Calculated properties

compound, symmetry, system, theory, "near-Fermi-level density of states (DOS, window half-width ≈ 0.4 eV) [states/eV per atom]"
rock-salt zirconium mononitride, Fm-3m, "B substitutional on N (B_N), 25% B substitution", PBE, 0.301
trigonal HfZrTiN3, P3m1, "Nb substitutional on Ti (Nb_Ti), site fraction 1/4", PBEsol, 0.333